We ran transition-state theory on RPBE with r2SCAN+rVV10's prefactor on a single Ir adatom at a close-packed step of Mo(110) (remark: the same calculation in r2SCAN+rVV10 missed its lab check on barriers; the prefactor is assumed, and may be tenfold off) and found that its rate per path of descending the step by exchange (25 °C) is 0.0019 s⁻¹, its rate per path of descending the step by exchange (100 °C) is 1.8 s⁻¹, its rate per path of descending the step by exchange (250 °C) is 4300 s⁻¹ and its rate per path of descending the step by exchange (400 °C) is 330000 s⁻¹.

When a single Rh adatom at a B step (with a triangular microfacet), with Cu in every second site of its edge, of Rh(111) is calculated with transition-state theory on r2SCAN+rVV10 with PBEsol's prefactor (remark: this method missed its lab check on barriers; the adatom is metastable, as it's lower once it enters or rearranges the surface; the slab's magnetism may be an artefact; the added element's arrangement is assumed; the prefactor is assumed, and may be tenfold off; only a scale, as the barrier is under 3 kT), the rate per path of descending the step by exchange (100 °C) is 1.8e+11 s⁻¹, the rate per path of descending the step by exchange (250 °C) is 3.7e+11 s⁻¹ and the rate per path of descending the step by exchange (400 °C) is 5.5e+11 s⁻¹.

When one adsorbed Cu atom at a step along the close-packed direction of Cu(100) with an alternating Cu–Si edge is calculated with transition-state theory on PBEsol with r2SCAN+rVV10's prefactor (remark: the same calculation in r2SCAN+rVV10 missed its lab check on barriers; the added element's arrangement is assumed; the prefactor is assumed, and may be tenfold off), the rate per path of descending the step by exchange (25 °C) is 1800 s⁻¹, the rate per path of descending the step by exchange (100 °C) is 130000 s⁻¹, the rate per path of descending the step by exchange (250 °C) is 1.8e+07 s⁻¹ and the rate per path of descending the step by exchange (400 °C) is 2.8e+08 s⁻¹.

When a single adsorbed Ru atom at a B step on Ru(0001) with a triangular microfacet and an ordered Si in every third edge site is calculated with transition-state theory on r2SCAN+rVV10 with PBEsol's prefactor (remark: this method missed its lab check on barriers; functionals disagree on its spin; the slab's magnetism may be an artefact; the added element's arrangement is assumed; the prefactor is assumed, and may be tenfold off), the rate per path of descending the step by exchange (25 °C) is 7.1e+08 s⁻¹, the rate per path of descending the step by exchange (100 °C) is 3.9e+09 s⁻¹, the rate per path of descending the step by exchange (250 °C) is 2.7e+10 s⁻¹ and the rate per path of descending the step by exchange (400 °C) is 8.1e+10 s⁻¹.

When a single Ru adatom at a B step (with a triangular microfacet) of fcc Co(111) is calculated with transition-state theory on r2SCAN+rVV10 with RPBE's prefactor (remark: this method missed its lab check on barriers; the prefactor is assumed, and may be tenfold off; only a scale, as the barrier is under 3 kT), the rate per path of descending the step by exchange (400 °C) is 1.4e+11 s⁻¹.

When a lone Ir adatom at a B-type step edge on the Ir(111) surface is calculated with transition-state theory on RPBE with r2SCAN+rVV10's prefactor (remark: the same calculation in r2SCAN+rVV10 missed its lab check on barriers; the prefactor is assumed, and may be tenfold off), the rate per path of descending the step by exchange (25 °C) is 49 s⁻¹, the rate per path of descending the step by exchange (100 °C) is 6800 s⁻¹, the rate per path of descending the step by exchange (250 °C) is 1.9e+06 s⁻¹ and the rate per path of descending the step by exchange (400 °C) is 4.3e+07 s⁻¹.